First-principles data

hexagonal Ti₂MoC₂Si [P6₃mc, #186], neutral Si_C (next to 3 Mo and 3 Ti), cell size N_atoms = 48; PBEsol; mean density of states in a window of roughly ±0.4 eV centred on EF 0.334 states/eV per atom
orthorhombic Ir2Si [Pnma], substitutional Bi impurity at the Ir site (site 1 of 2), 1 of 16 replaced; r²SCAN; lattice parameter along the a axis 5.500 angstrom; b 4.007 angstrom; c-axis lattice parameter 7.641 angstrom; average distance from the impurity site to the 13 nearest atoms 2.873 angstrom; volume change per atom 4.311 %
trigonal Pt₂ZnGa₂ [P-3m1, #164], Cu_Zn, 1 of 6 replaced; r²SCAN; mean density of states in a window of roughly ±0.4 eV centred on EF 0.303 states/eV per atom
trigonal La₃PdAl₃Si₂ [P31m, #157]; optB86b-vdW; mean density of states in a window of roughly ±0.4 eV centred on EF 0.493 states/eV per atom
monoclinic BiIn₂GaS₆ [P2₁/m, #11], (010) slab, t_film = 7.6 Å; LDA; theoretical bandgap energy 1.78 eV
monoclinic Pb₃SeTe₂ [C2/c, #15], (010) slab, t_film = 13.4 Å; r²SCAN; valence band maximum below the vacuum level 4.88 eV
tetragonal Cu₂AgInTiSe₄ [P-42m, #111]; r²SCAN; electron effective mass m* 0.79 mₑ
Ni2AuGa [Pmma], (100) surface, 8.9 Å film; HSEsol; mean density of states in a window of roughly ±0.2 eV centred on EF 0.387 states/eV per atom